Calculated properties

We ran MACE-MPA-0 (machine-learned potential) on a neutral carbon vacancy (3-fold site) in CaC₄O₄ [I4₁/amd] (36-atom cell, from the pure elements) (remark: doubtful) and found that its formation energy E_f is 0.9 eV.